First-principles data

Within MACE-MPA-0 (machine-learned potential), ordered PbTe₀.₂₅S₀.₇₅ in Pm3̄m is found to have a highest Γ-point phonon frequency of the simulation cell of 109.2 1/cm.

Within PBEsol, ordered Al₀.₇₅Ga₀.₂₅Te in I4̄2m is found to have a highest Γ-point phonon frequency of the simulation cell of 302.0 1/cm.

Within PBEsol, LaScO₃ (lanthanum scandate) in P3m1 is found to have a highest Γ-point phonon frequency of the simulation cell of 670.3 1/cm.

zinc blende indium(III) antimonide was studied in PBEsol (remark: doubtful), where its highest Γ-point phonon frequency of the simulation cell equals 167.6 1/cm.

rock salt lithium chloride was studied in PET-OMat-S (machine-learned potential), where its highest Γ-point phonon frequency of the simulation cell equals 214.3 1/cm.

A sheet of W3Te2S4 was studied in PBEsol, where its highest Γ-point phonon frequency of the simulation cell equals 404.1 1/cm.

TaPb2SiGe4 in P-42m was studied in PET-OMat-S (machine-learned potential), where its highest Γ-point phonon frequency of the simulation cell equals 340.9 1/cm.

KRb₃Pd₆Te₈ (potassium rubidium palladium telluride) in C2 was studied in MACE-MPA-0 (machine-learned potential), where its highest Γ-point phonon frequency of the simulation cell equals 186.7 1/cm and its mixing energy relative to Rb₂Pd₃Te₄ and K₂Pd₃Te₄ in the Fddd structure equals 0.748 meV/atom.

SnPb₃Se₄ (tin lead selenide) in Pm3̄m was studied in PBEsol, where its highest Γ-point phonon frequency of the simulation cell equals 97.48 1/cm.

Within SevenNet-0 (machine-learned potential), ZrO2 in P42/nmc is found to have a highest Γ-point phonon frequency of the simulation cell of 663.7 1/cm.

Within SevenNet-0 (machine-learned potential), ZrHfPbSrO₆ in R3m is found to have a highest Γ-point phonon frequency of the simulation cell of 800.8 1/cm.

Nb₂Sc₂SrBa₃O₁₂ in P4mm was studied in MACE-MPA-0 (machine-learned potential), where its highest Γ-point phonon frequency of the simulation cell equals 780.1 1/cm.